formula, functional, remark, diffusion barrier along [001] [eV], diffusion barrier along [1-30] [eV], excess migration barrier over bulk for the easiest direction [eV], "migration barrier in the easiest direction minus the bulk's, plus the segregation energy [eV]"
diffusion of the Ti vacancy along the Σ5 (310)[001] symmetric tilt grain boundary in rock-salt TiN, GGA-PBEsol, not checked against measurements, 3.22, 2.34, -1.67, -2.01